{"formula": "diamond cubic Si", "sg": "Fd-3m", "case": "Ga on Si's site next to N on Si's site, charge 0", "xc": "r2SCAN meta-GGA", "remark": "such values missed their lab check; one k-point can split like atoms by about 0.3 eV; the frozen core may make Si's shifts 10 to 20% too large", "initial-state Si 2p binding-energy shift from the perfect crystal (mean over 3 atoms 2.6 Å from the defect's centre) [eV]": 1.00, "initial-state Si 2p binding-energy shift from the perfect crystal (mean over 3 atoms 3.1 Å from the defect's centre) [eV]": -0.27, "initial-state Si 2p binding-energy shift from the perfect crystal (mean over 4 atoms 3.8 Å from the defect's centre) [eV]": 0.14, "initial-state Si 2p binding-energy shift from the perfect crystal (mean over 3 atoms 4.7 Å from the defect's centre) [eV]": -0.02, "initial-state Si 2p binding-energy shift from the perfect crystal (mean over 3 atoms 5.0 Å from the defect's centre) [eV]": -0.01}
{"formula": "beta-Si3N4", "sg": "P6_3/m", "case": "carbon–magnesium complex (C_Si–Mg_Si), net charge 0 e", "xc": "r2SCAN meta-GGA", "remark": "such values missed their lab check", "initial-state Si 2p binding-energy shift from the perfect crystal (one atom 3.8 Å from the defect's centre) [eV]": 0.16, "initial-state Si 2p binding-energy shift from the perfect crystal (one atom 4.0 Å from the defect's centre) [eV]": -0.68, "initial-state Si 2p binding-energy shift from the perfect crystal (one atom 4.2 Å from the defect's centre) [eV]": 0.38, "initial-state Si 2p binding-energy shift from the perfect crystal (one atom 4.5 Å from the defect's centre) [eV]": -0.63}
{"formula": "alpha-quartz SiO2", "sg": "P3_221", "case": "potassium in an interstitial position, net charge +1 e", "xc": "r2SCAN meta-GGA", "remark": "such values missed their lab check; the frozen core may make Si's shifts 10 to 20% too large", "initial-state Si 2p binding-energy shift from the perfect crystal (mean over 2 atoms 3.0 Å from the defect's centre) [eV]": 1.17, "initial-state Si 2p binding-energy shift from the perfect crystal (mean over 2 atoms 3.1 Å from the defect's centre) [eV]": 0.94, "initial-state Si 2p binding-energy shift from the perfect crystal (mean over 2 atoms 3.2 Å from the defect's centre) [eV]": 1.05}
{"formula": "4H-SiC", "sg": "P6_3mc", "case": "chlorine–vacancy complex (Cl_C–V_Si), polytype 4H, defect charge -1, positions: Si (4-fold C coordination, 1.88-1.89 Å) and C (4-fold Si coordination, 1.88-1.90 Å)", "xc": "r2SCAN meta-GGA", "remark": "such values missed their lab check; the frozen core may make Si's shifts 10 to 20% too large", "initial-state Si 2p binding-energy shift from the perfect crystal (one atom 2.7 Å from the defect's centre, the lower in value of 2 sorts there) [eV]": 0.56, "initial-state Si 2p binding-energy shift from the perfect crystal (mean over 2 atoms 2.7 Å from the defect's centre, the higher in value of 2 sorts there) [eV]": 0.67, "initial-state Si 2p binding-energy shift from the perfect crystal (mean over 3 atoms 3.2 Å from the defect's centre, the 3rd highest in value of 3 sorts there) [eV]": -0.88, "initial-state Si 2p binding-energy shift from the perfect crystal (one atom 3.2 Å from the defect's centre, the 2nd highest in value of 3 sorts there) [eV]": -0.84, "initial-state Si 2p binding-energy shift from the perfect crystal (mean over 2 atoms 3.2 Å from the defect's centre, the highest in value of 3 sorts there) [eV]": -0.78, "initial-state Si 2p binding-energy shift from the perfect crystal (mean over 2 atoms 3.7 Å from the defect's centre, the lower in value of 2 sorts there) [eV]": -0.94}